DFT results

| Crystal | Case | Method | Remark | Core-level In 3d binding-energy shift (relative to its element's mean in the defect-free film) [eV] |
|---|---|---|---|---|
| a-InGaZnO4 (low density, 5.53 g/cc) | In atom (with a share of the trapped electrons; neighbours O at 2.15, 2.21 and 2.26 Å; nearest metal Zn at 3.05 Å; 1.56 Å from the defect) at an O vacancy (charge 0; the missing O was bonded to 2 In and 1 Zn; nearest metals In at 1.6 Å, In at 1.9 Å, Zn at 3.4 Å, Zn at 3.4 Å and Zn at 3.5 Å) | LAK ΔSCF on r²SCAN geometries | not checked against measurements; a learned potential made the glass | -0.14 |